Simulation summary

[HSE06 on r²SCAN geometries] amorphous InGaZnO4 (cooled at 3 K/ps), Ga atom (bonded to 4 O; 2.94 Å from the defect) at an O vacancy holding one H (charge +1; as H on metal; the missing O was bonded to 1 Ga and 2 Zn; nearest metals Ga at 1.5 Å, Zn at 2.0 Å, Zn at 2.6 Å, Ga at 2.9 Å and Ga at 2.9 Å) (remark: such values missed their lab check; a learned potential made the glass; includes a lasting rearrangement of the glass): quadrupole coupling C_Q of ⁷¹Ga = 20.7 MHz